Calculated properties

Task: estimate the r2SCAN+rVV10 result for acetic acid adsorbed on bare hexagonal La2O3(0001) (coverage 0.83 per nm², reacted: split into C2H3O2 (on La) and H (on O), 1 O-H bond opened) (remark: other products may be lower).
Answer: reactive chemisorption energy, gas-phase reference (negative = exothermic) -1.89 eV

Q: What does LAK ΔSCF on r2SCAN geometries give for an O atom (of a hydroxyl; neighbours Ga at 1.93 Å (which has 4 O), In at 2.17 Å (6 O); H at 0.986 Å; 0.99 Å from the defect) at interstitial H (charge -1; as a hydroxyl; nearest metals Ga at 2.4 Å, In at 2.6 Å, Ga at 2.6 Å, In at 3.0 Å and Zn at 3.1 Å) in amorphous 2:3:1 indium-gallium-zinc oxide (remark: a learned potential made the glass; metals trap two of the electrons, and in HSE06 such forms are almost never as stable as charge +1; without the cell's charged background, about 0.2 eV higher per unit of positive charge)?
A: The oxygen 1s core-level binding energy minus its mean value in the film without defects is 0.73 eV.

Q: What does RPBE//r2SCAN+rVV10 give for bis(cyclopentadienyl)dimethylhafnium adsorbed on clean C54-TiSi₂(001) (lateral cell area: 1.57 nm²) (remark: not checked against measurements; a lower, reacted state exists; the slab has a lower form)?
A: The adsorption energy for molecular (undissociated) adsorption, negative if favourable is 0.06 eV.

Q: What does RPBE//rev-vdW-DF2 give for adsorbed Al(CH₃O)(CH₃)₂ on Al-terminated Al₃Ta(110) (remark: the same calculation in rev-vdW-DF2 missed its lab check)?
A: The energy of adsorption (negative = exothermic) is -0.99 eV and the E_f (vs. Al(s), CH₄(g), H₂O(g), H₂(g)) is 0.98 eV.

Q: What does DD-PBE0 give for one extra H2O molecule (intact or dissociated into two OH groups) in low-density a-InGaZnO₄ (5.53 g/cm³) (at a site beside a void where it rests at charge 0 as two hydroxyls, with O bonded to Zn at 1.92 Å, In at 2.13 Å, and O bonded to Zn at 1.89 Å, Zn at 1.93 Å) (remark: a learned potential made the glass; not checked against measurements, and a related check on crystals missed; one site in one model)?
A: The E_2OH − E_molecule is -0.29 eV.

Q: What does r2SCAN give for interstitial C at the metastable form of the coincidence interface of NiAl(110) with N-terminated wurtzite AlN(000-1) (Γ = 1/0.93 atoms/nm², 8:11 interface supercell, twisted by 12.4°, AlN lattice strained 3.7% and -2.7%) (remark: not checked against measurements; an idealized interface, with no sites tried inside the AlN; the clean interface may be only metastable; the conductor would break within itself first; the fracture surfaces are metastable; includes a transfer of charge that parted faces wouldn't have)?
A: The bulk-to-free-surface segregation energy of an interstitial solute, bulk NiAl to AlN fracture surface (negative ⇒ segregation favoured) is -4.66 eV.

Task: estimate the B2GP-PLYP-D3(BJ)//ωB97X-D3(BJ) result for CoCl₂⁻ formation from gaseous CoCl₂(PH₃) by electron-induced dipolar dissociation with loss of PH₃⁺ (remark: not checked against measurements; spin-contaminated).
Answer: thermodynamic threshold energy at 0 K 7.69 eV

Task: estimate the HSE06 at r2SCAN's lattice result for the O_C–C_Si center in 4H-SiC (4H polytype, charge +2, Cs symmetry, local vibrational mode: the 2nd highest of 2) (remark: may lie within the host's longitudinal optical band).
Answer: ν_harm 1039 cm^-1

Q: What does CCSD(T)//ωB97X-D3(BJ) give for the bimolecular gas-phase exchange MoF₅ + Al(CH₃)₂Cl → MoClF₄ + Al(CH₃)₂F (remark: not checked against measurements)?
A: The H(products) − H(reactants) at 298 K is -32.9 kJ/mol.

Q: What does PBEsol give for the band of the bend of H bonded to two Si (the lower in wavenumber of 2 such; one mode per cell) at the reacting site after the step Cl* + H* → HCl(g) (with both atoms from the first of two neighbouring top atoms that aren't dimerised (SiH-Cl and SiH-H); each site atom also has an outer H) on otherwise H-covered Si(001)-2×1 (2.4 nm² cell) (remark: not checked against measurements; the product may have lower forms)?
A: The out-of-plane IR intensity per cell is 0.0 km/mol.

Task: estimate the LAK on r2SCAN geometries result for an In atom (bonded to 6 O; 3.97 Å from the defect) at interstitial H (charge -1; as H on metal; nearest metals In at 1.9 Å, In at 2.0 Å, In at 2.7 Å, In at 2.9 Å and In at 3.4 Å) in In-Zn-O in the amorphous phase (In:Zn at. ratio 5:1) (remark: such values missed their lab check, which had only other elements; a learned potential made the glass; usually not the lowest form at this charge; includes a lasting rearrangement of the glass).
Answer: ¹¹⁵In C_Q -113 MHz

Task: estimate the PBE0-D3(BJ)//ωB97X-D3(BJ) result for the gas-phase dissociative ionization e⁻ + FeO(OH)2 → Fe(OH)2 + O⁺ + 2 e⁻ (remark: not checked against measurements; the double hybrid and the other functionals disagree).
Answer: thermodynamic threshold energy at 0 K 16.59 eV